Simulation summary

- SrGeOsO6 (space group C2): r2SCAN meta-GGA density-of-states mass of conduction electrons 16 m0, electron effective density of states (Nc) at 300 K 1.6e+21 cm⁻³, gap to the next-higher conduction band in the same spin channel 0.00 eV, m_h* 14 m0, effective hole mass for density of states calculations 13 m0, effective valence band density of states (300 K) 1.2e+21 cm⁻³
- BiRuO4 (space group Cmcm, no. 63): r2SCAN meta-GGA density-of-states mass of conduction electrons 7.8 m0, electron effective density of states (Nc) at 300 K 5.5e+20 cm⁻³, gap to the next-higher conduction band in the same spin channel 0.00 eV, m_h* 3.0 m0, effective hole mass for density of states calculations 8.3 m0, effective valence band density of states (300 K) 6e+20 cm⁻³
- C12H28Cs2MgN12O22 (space group P-1, no. 2): r2SCAN+rVV10 density-of-states mass of conduction electrons 4.5 m0, electron effective density of states (Nc) at 300 K 2.4e+20 cm⁻³, energy separation to the next conduction band 0.12 eV, m_h* 21 m0, effective hole mass for density of states calculations 9.7 m0, effective valence band density of states (300 K) 7.5e+20 cm⁻³
- LiCu2O2 (space group Pnma, no. 62): r2SCAN meta-GGA density-of-states mass of conduction electrons 12 m0, electron effective density of states (Nc) at 300 K 1e+21 cm⁻³, gap to the next-higher conduction band in the same spin channel 0.00 eV, m_h* 2.7 m0, effective hole mass for density of states calculations 4.2 m0, effective valence band density of states (300 K) 2.1e+20 cm⁻³
- Cs4Bi2CuCl12 (space group C2/m, no. 12): r2SCAN+rVV10 density-of-states mass of conduction electrons 3.7 m0, electron effective density of states (Nc) at 300 K 1.8e+20 cm⁻³, gap to the next-higher conduction band in the same spin channel 2.65 eV, m_h* 2.5 m0, effective hole mass for density of states calculations 3.1 m0, effective valence band density of states (300 K) 1.4e+20 cm⁻³
- Zn2TeSe (space group R3m, no. 160): r2SCAN+rVV10 density-of-states mass of conduction electrons 0.13 m0, electron effective density of states (Nc) at 300 K 1.2e+18 cm⁻³, energy separation to the next conduction band 1.76 eV, m_h* 0.46 m0, effective hole mass for density of states calculations 1.1 m0, effective valence band density of states (300 K) 3e+19 cm⁻³
- ZnNi3(P2O7)2 (space group P21/c, no. 14): r2SCAN+U density-of-states mass of conduction electrons 22 m0, electron effective density of states (Nc) at 300 K 2.5e+21 cm⁻³, gap to the next-higher conduction band in the same spin channel 0.21 eV, m_h* 16 m0, effective hole mass for density of states calculations 14 m0, effective valence band density of states (300 K) 1.3e+21 cm⁻³
- CaBeSi2O6 (space group C2/c, no. 15): r2SCAN meta-GGA density-of-states mass of conduction electrons 0.53 m0, electron effective density of states (Nc) at 300 K 9.6e+18 cm⁻³, energy separation to the next conduction band 1.64 eV, m_h* 3.5 m0, effective hole mass for density of states calculations 5.5 m0, effective valence band density of states (300 K) 3.3e+20 cm⁻³
- K2TlRhCl6 (space group R-3, no. 148): r2SCAN+rVV10 density-of-states mass of conduction electrons 4.7 m0, electron effective density of states (Nc) at 300 K 2.5e+20 cm⁻³, energy separation to the next conduction band 0.00 eV, m_h* 3.8 m0, effective hole mass for density of states calculations 8.3 m0, effective valence band density of states (300 K) 6e+20 cm⁻³
- Rb3Ac2PuO6 (space group C2/m, no. 12): r2SCAN meta-GGA density-of-states mass of conduction electrons 0.44 m0, electron effective density of states (Nc) at 300 K 7.3e+18 cm⁻³, gap to the next-higher conduction band in the same spin channel 0.12 eV, effective hole mass for density of states calculations 22 m0, effective valence band density of states (300 K) 2.6e+21 cm⁻³, separation of the two highest valence bands in the VBM spin channel 0.11 eV
- FrAlSe2 (space group C2/c, no. 15): r2SCAN+rVV10 density-of-states mass of conduction electrons 0.25 m0, electron effective density of states (Nc) at 300 K 3.1e+18 cm⁻³, energy separation to the next conduction band 0.83 eV, m_h* 1.8 m0, effective hole mass for density of states calculations 3.4 m0, effective valence band density of states (300 K) 1.6e+20 cm⁻³
- Rb2KScBr6 (space group C2/m, no. 12): r2SCAN+rVV10 density-of-states mass of conduction electrons 9.7 m0, electron effective density of states (Nc) at 300 K 7.6e+20 cm⁻³, energy separation to the next conduction band 0.00 eV, m_h* 2.8 m0, effective hole mass for density of states calculations 6.0 m0, effective valence band density of states (300 K) 3.7e+20 cm⁻³
- LiPd2S3 (space group R-3m): r2SCAN+rVV10 density-of-states mass of conduction electrons 0.70 m0, electron effective density of states (Nc) at 300 K 1.5e+19 cm⁻³, energy separation to the next conduction band 0.26 eV, m_h* 0.97 m0, effective hole mass for density of states calculations 2.9 m0, effective valence band density of states (300 K) 1.2e+20 cm⁻³
- MnTe (space group F-43m, no. 216): r2SCAN+rVV10 density-of-states mass of conduction electrons 1.3 m0, electron effective density of states (Nc) at 300 K 3.7e+19 cm⁻³, gap to the next-higher conduction band in the same spin channel 0.29 eV, m_h* 3.7 m0, effective hole mass for density of states calculations 9.2 m0, effective valence band density of states (300 K) 7e+20 cm⁻³ [experimental value: MnTe (hexagonal, P63/mmc): hole mass 0.3 m_e (single crystal, 6e+18 carriers per cm³, 100 K, p-type, from thermopower and resistivity)]
- Rb2AgAu3I8 (space group C2/c, no. 15): r2SCAN+rVV10 density-of-states mass of conduction electrons 1.2 m0, electron effective density of states (Nc) at 300 K 3.2e+19 cm⁻³, energy separation to the next conduction band 0.12 eV, m_h* 1.1 m0, effective hole mass for density of states calculations 3.0 m0, effective valence band density of states (300 K) 1.3e+20 cm⁻³
- Li2HfS3 (space group C2/m, no. 12): r2SCAN meta-GGA density-of-states mass of conduction electrons 0.68 m0, electron effective density of states (Nc) at 300 K 1.4e+19 cm⁻³, energy separation to the next conduction band 0.57 eV, m_h* 0.88 m0, effective hole mass for density of states calculations 2.1 m0, effective valence band density of states (300 K) 7.5e+19 cm⁻³